DFT results

- Fm-3m Rh(110) on I41/amd YPO4(100): r2SCAN+rVV10 minimum atom–atom distance between film and substrate 2.08 angstrom, interface dipole -0.0175 eV